Calculated properties

* bare AlAs(110), reaction GeH4(g) → GeH3* + H* (dissociative adsorption; GeH3 goes to the Al atom and H to the As atom) at two bonded surface atoms (bare Al and bare As), 1.36 nm² surface cell: r²SCAN+rVV10 TS bond length of the new Ge-Al bond 2.61 Å, TS bond length of the new H-As bond 1.80 Å, saddle-point distance R(Ge···H) of the bond broken in the reaction 2.00 Å, lower bound on the magnitude of the TS imaginary frequency 552 cm⁻¹